formula  symmetry  theory  bulk modulus [GPa]  experimental value
EuBO<sub>3</sub>  P-1  r²SCAN  98  -
ZrPN3  C2/c, #15  r²SCAN  201  -
Na5MnO4  Pmn21  r²SCAN+U  59  -
Al<sub>2</sub>Rh<sub>2</sub>La  I4/mmm  r²SCAN  116  -
Ca3F7  C2/m  r²SCAN  64  -
Zn<sub>2</sub>AuMg<sub>3</sub>  Cmmm  r²SCAN  67  -
NaCl-type CdSe  -  r²SCAN  70  bulk modulus 74 GPa (6-coordinate, high-pressure phase)
CrFeSe<sub>4</sub>  C2/m  r²SCAN+rVV10  39  -
In<sub>2</sub>Zn<sub>2</sub>MgSr  P-3m1  r²SCAN  47  -
RhCoFe<sub>6</sub>  P4/mmm  r²SCAN  200  -
Pd<sub>4</sub>Ho<sub>3</sub>Ge<sub>4</sub>  Immm  r²SCAN  125  -
fluorite CdF2  Fm-3m  r²SCAN  113  bulk modulus 105.4 GPa (fluorite, 295 K, adiabatic, ultrasonic pulse)
RuCoSc<sub>2</sub>  Fm-3m  r²SCAN  115  -
δ-Er<sub>2</sub>S<sub>3</sub>  -  r²SCAN  75  -
Au4In3Sn3  P3m1  r²SCAN  77  -
Pt<sub>3</sub>Hf<sub>2</sub>  I4/mmm  r²SCAN  201  -
Ba<sub>7</sub>PtB<sub>6</sub>O<sub>18</sub>  R-3  r²SCAN  72  -
NiGe<sub>2</sub>  Pnnm  r²SCAN  119  -
RuMo<sub>4</sub>V<sub>5</sub>  P4/mmm  r²SCAN  246  -
CoCr<sub>3</sub>B<sub>3</sub>  Cmcm  r²SCAN  221  -
Ga<sub>3</sub>PdRh<sub>4</sub>  P4/mmm  r²SCAN  210  -
Sn<sub>4</sub>PtIrCa<sub>2</sub>  Amm2  r²SCAN  76  -
ZnTbCsSe<sub>3</sub>  Cmcm  r²SCAN+rVV10  29  -
ZrHf<sub>2</sub>Mg<sub>3</sub>N<sub>6</sub>  C2/m  r²SCAN  194  -